Simulation summary

Formula  System  Functional  Remark  Area-normalized energy change [meV/Å²]
MoS2 monolayer supported on a polar α-In2Se3-like Al2Se3 monolayer  2×2 on √3×√3R30° supercell, mismatch taken by the polar layer, difference toward-MoS2 minus away-from-MoS2 dipole  optB86b-vdW  not checked against measurements; sensitive to the choice of valence shells  0.27